Computed values

La3IrPd2Sn3 (space group P-62m) by r²SCAN → mean Bader basin volume (La) 22.0 Å³, mean Bader basin volume (Ir) 24.4 Å³, mean Bader basin volume (Pd) 25.0 Å³, mean Bader basin volume (Sn) 24.4 Å³
Na2B2Se7 (space group C2/c) by r²SCAN → mean Bader basin volume (Na) 11.3 Å³, mean Bader basin volume (B) 6.4 Å³, mean Bader basin volume (Se) 32.5 Å³
AgPdRhO4 (space group Imma) by r²SCAN → mean Bader basin volume (Ag) 19.4 Å³, mean Bader basin volume (Pd) 11.9 Å³, mean Bader basin volume (Rh) 12.3 Å³, mean Bader basin volume (O) 10.6 Å³
La3PSe2 (space group C2/c) by r2SCAN+rVV10 → mean Bader basin volume (La) 23.0 Å³, mean Bader basin volume (P) 32.6 Å³, mean Bader basin volume (Se) 32.9 Å³
Pd4GaAs (space group Pnma) by r²SCAN → mean Bader basin volume (Pd) 16.2 Å³, mean Bader basin volume (Ga) 12.1 Å³, mean Bader basin volume (As) 14.1 Å³
NbVSe4 (space group P-6m2) by r2SCAN+rVV10 → mean Bader basin volume (Nb) 13.6 Å³, mean Bader basin volume (V) 10.1 Å³, mean Bader basin volume (Se) 26.5 Å³
Mg3Co2Ga3 (space group Pnma) by r²SCAN → mean Bader basin volume (Mg) 6.8 Å³, mean Bader basin volume (Co) 20.4 Å³, mean Bader basin volume (Ga) 23.9 Å³
CaH2Cl6 (space group C2/c) by r2SCAN+rVV10 → mean Bader basin volume (Ca) 13.5 Å³, mean Bader basin volume (H) 3.8 Å³, mean Bader basin volume (Cl) 32.3 Å³